cubic Na2S in #225, under an applied pressure of 4 GPa by DFT (PBE) → calculated minimum direct band gap 2.920 eV
orthorhombic ordered Hf0.25Zr0.25Ti0.5O2 in #21 by HSE06 hybrid DFT → calculated minimum direct band gap 3.700 eV
monoclinic In2Au2O3S3 in #5 by HSE06@PBE → calculated minimum direct band gap 1.584 eV
tetragonal ordered SrHf0.5Zr0.5O3 in #127, +2.4% biaxial strain in (001), no Poisson relaxation by DFT (PBE) → calculated minimum direct band gap 3.700 eV